First-principles data

Within optB88-vdW//rev-vdW-DF2, the reaction Cu(dmap)2* → Cu(CH3N(CH3)CH2CH(CH2)O)(dmap)* + H* on Al-terminated θ-CuAl2(001) precovered with 5.5 C2H5 per nm² (1.83 nm² cell, dmap: 1-dimethylamino-2-propoxide) (remark: the same calculation in rev-vdW-DF2 missed its lab check on clean surfaces' barriers; the surface itself rearranges; the layer rearranges into a higher form than its reference, and a lower one may exist) is found to have an energy of the activated complex relative to the reactant in the gas phase of 0.23 eV and a ΔE<sub>TS</sub> relative to the clean surface (gas-phase reference for both) of 3.40 eV. Within TASK, an O vacancy with added NH near the interface of SiO2 on the polar faces of GaN (0.7 Å into the amorphous SiO2 from interface 1, the Ga face, (0001), of GaN against SiO2) (remark: one site in one model; one charge is only metastable; the same calculation in HSE06 missed its lab check) is found to have an E<sub>t</sub> − E<sub>v</sub> (+2/+1), GaN of -0.85 eV and an E<sub>t</sub> − E<sub>v</sub> (+1/0), GaN of -0.36 eV. SiH<sub>2</sub>Cl<sub>2</sub>/Mo<sub>3</sub>Si(110) (Si termination, PF<sub>3</sub> precoverage 3.7 nm⁻²) (cell cross-section 1.35 nm^2) was studied in r2SCAN+rVV10//rev-vdW-DF2 (remark: the same calculation in rev-vdW-DF2 missed its lab check on clean surfaces; the layer rearranges into a higher form than its reference, and a lower one may exist; an adsorbed state may be short-lived), where its adsorption energy, with more negative values meaning stronger binding equals -0.89 eV and its ΔΔE_ads vs. clean surface (positive = weaker binding) equals 0.78 eV. Within r2SCAN+rVV10, layered hexagonal (held flat) Al0.75Sc0.25N with Si on 6.25% of the cation sites and compensating vacancies on 2.08% of the cation sites (clamped to the wurtzite phase's (0001) plane at +2% biaxial strain, one quasi-random Al32Sc12Si3N48 cell) (remark: not checked against measurements) is found to have a unit-cell dimension a of 3.277 angstrom and a unit-cell edge c of 4.392 angstrom. the reaction SiCl4* → SiCl3* + Cl* on Co/Si-terminated CoSi(100) precovered with 0.6 iPr-dad per nm² (1.56 nm² cell, iPr-dad: 1,4-diisopropyl-1,4-diazabutadiene) was studied in harmonic transition-state theory on RPBE//rev-vdW-DF2 (remark: any barrier to entering the layer is left out; DFT didn't follow the whole path; may be too fast, as any rise to the separated fragments isn't counted), where its log10 of the reactive sticking probability at 300 °C, assuming no blocking by the layer equals -12.7. the gas-phase reaction W(OH)2Cl4 + H2O → W(OH)3Cl3 + HCl was studied in ωB97X-D3(BJ), where its W–Cl interatomic distance for the bond that reacts in the first reactant equals 2.27 angstrom, its Mayer bond order of the first reactant's reacting tungsten–chlorine bond equals 1.14, its Hirshfeld charge q_W in reactant 1 equals 0.69 e, its length of the reacting H–O bond in the second reactant equals 0.96 angstrom and its BO_Mayer(H–O) of the reacting bond in reactant 2 equals 1.00. Within DFT (r2SCAN), an extra La atom in amorphous W36Si14N50 (relaxed from the largest voids, mean over sites) (remark: a learned potential made the glass) is found to have a Q<sub>B</sub>(La) at the TS of the lowest-E<sub>a</sub> hop of 1.86 e, a V<sub>B</sub>(La) at the TS of the lowest-E<sub>a</sub> hop of 19.1 Å^3, an atomic magnetic moment of La at the saddle of the minimum-barrier hop of 0 Bohr magnetons and a distance from La to its nearest atom at the easiest hop's saddle of 2.33 angstrom. Bi on B's site in cubic BAs [F-43m] (charge +2, atom: B with 4 As at 2.05 to 2.08 Å, 3.5 Å from the defect) was studied in r2SCAN ΔSCF (remark: such values missed their lab check, which had only other elements; one k-point can split like atoms by about 0.3 eV), where its change in boron 1s binding energy from its perfect-crystal value equals 0.86 eV, its initial-state contribution to the B 1s core-level shift relative to the perfect crystal equals 0.89 eV and its final-state contribution to the B 1s core-level shift relative to the perfect crystal equals -0.03 eV. Within RPBE, Mg at the coincidence interface of Ir(111) with bcc Ta(110) (one solute atom per 0.77 nm², matched at 6:5 surface cells, rotated by 19.5°, Ta strained by 0.8% and -1.3%) (remark: the same calculation in r2SCAN missed its lab check; an idealized interface, with no sites tried inside the Ta; the conductor would break within itself first) is found to have a Rice-Wang change in cleavage work per impurity atom (negative when embrittling), impurity left on the Ir side of the cleaved interface of -0.60 eV. An ordered monolayer of the carboxylic acid C13H26O2 (R-COOH → RCOO* + H*, R = dodecyl, H* on a surface anion) on pristine (110) face of RuO<sub>2</sub> was studied in r2SCAN+rVV10 on rev-vdW-DF2 geometries (remark: this kind of calculation missed its lab check; r2SCAN+rVV10's magnetism here may be an artefact; at one density or more, not every molecule is bonded to the surface; at one density or more, protons moved, so the layer isn't quite the equation's product; at one density or more, without spin, though the layer may be magnetic), where its molecular areal density of lowest energy per molecule (candidates 2.55, 3.4 and 5.1) equals 2.55 molecules/nm². a 4-atom niobium cluster supported on β-Si<sub>3</sub>N<sub>4</sub>(10-10) bearing 4.5 NH<sub>2</sub> and 4.5 NH per square nanometre (lowest-energy structure found, unreacted with the surface) was studied in r2SCAN+rVV10 (remark: this method missed its lab check; rests on an intact structure that is metastable against reacting with the surface), where its energy gain per atom on clustering of isolated adatoms (positive if clustering is favorable) equals 2.07 eV, its formation energy per atom with respect to bulk metal equals 2.95 eV, its average binding energy per atom of the supported cluster, free-atom reference (positive = bound) equals 3.81 eV and its energy required to break up into separate 2- and 2-atom clusters on the surface equals 3.32 eV. Within r2SCAN with half a core hole, an O atom (neighbours Ga at 1.87 Å (which has 4 O), Ga at 1.89 Å (4 O), Ga at 1.95 Å (5 O)) in amorphous Ga-Zn-O with Ga:Zn = 2:1 (pristine, quenched model 4, 1 eV broadening, energies calibrated against the measured ZnO peak) (remark: not checked against measurements; a learned potential made the glass) is found to have an O K-edge absorption intensity at the top of peak 1 of 2 (as a cross section) of 1.19 Mb and an O K-edge absorption cross section at the 2nd of 2 peaks of 1.20 Mb. Y-Mo co-doped m-HfO<sub>2</sub> (P21/c), 12.5 cat% Y and 6.25 cat% Mo (zero pressure, one Hf<sub>26</sub>Y<sub>4</sub>Mo<sub>2</sub>O<sub>64</sub> SQS) was studied in r2SCAN+rVV10 (remark: not checked against measurements), where its energy relative to the polar orthorhombic Pca2_1 phase equals -29.1 meV per formula unit. Within hybrid DFT (HSE06), a divacancy (V2) (VC–VC) in cubic diamond (carbon) (charge -1, spin 1/2, about Cs symmetry, nucleus: C with 4 C at 1.54 to 1.55 Å, 5.3 Å from the atom with the most spin, mean of 2 alike) (remark: may be spin-contaminated) is found to have an A<sub>iso</sub>(¹³C) of -27.8 MHz, a ¹³C anisotropic hyperfine parameter b (A∥ = a + 2b) of -3.95 MHz, a site spin magnetisation (Voronoi-cell integration) of -0.031 electrons, a spin-up minus spin-down s occupation in the atom's PAW sphere of -0.004 electrons and an integrated p spin density inside the atomic PAW sphere of -0.020 electrons. An O atom (bonded to 4 In; 2.55 Å from the defect) at interstitial H (charge -1; as H on metal; nearest metals In at 1.7 Å, In at 2.2 Å, In at 2.6 Å, In at 2.8 Å and In at 2.9 Å) in amorphous In<sub>2</sub>O<sub>3</sub> (a-In<sub>2</sub>O<sub>3</sub>) was studied in DFT (r2SCAN) (remark: not checked against measurements; a learned potential made the glass; usually not the lowest form at this charge; without the cell's charged background, about 0.2 eV higher per unit of positive charge; with the core hole its sign may differ), where its initial-state ΔBE(O 1s) vs. the O mean in the defect-free film equals -0.31 eV and its initial-state O 1s core-level binding energy shift relative to the same atom in the defect-free structure equals -0.20 eV. Within ωB97M-V/C-PCM//B3LYP-D4, Si–Br bond rupture by F⁻(aq) in the post-halogen-etch silicon model cluster Si(SiH<sub>3</sub>)<sub>3</sub>–Br (1 additional explicit water molecule(s), etchant 1 mol/L, associative pathway) (remark: this method missed its lab check; the change with temperature is unreliable; rough, as its top isn't a saddle; with so few waters the barrier may be far off) is found to have a lg(k/s⁻¹) per bond from Eyring theory at 80 °C and c(etchant) = 1 mol/L of 8.6.